DFT results

formula & space group & case & theory & half the trace of the surface stress tensor (tensile positive) [N/m] \\
\hline
Au$_2$Ba$_3$ & R$\bar{3}$, rhombohedral & (0001) facet, half a layer of Ba termination above 3 Ba & DFT (r2SCAN) & 0.5 \\